Simulation summary

| Formula | Space group | Functional | Single-crystal elastic constant C44 [GPa] | Poisson's ratio from the Hill-averaged bulk and shear moduli | Longitudinal acoustic velocity (polycrystalline average) [km/s] | Polycrystalline transverse sound velocity [km/s] | Debye temperature from elastic constants [K] |
|---|---|---|---|---|---|---|---|
| LiRhS2 | P-3m1 | AM05 | 33.60 | 0.263 | 5.263 | 2.985 | 395.9 |
| Ti3Co2Au3 | P-62m | EAM (force field) | 44.52 | 0.378 | 4.010 | 1.778 | 235.9 |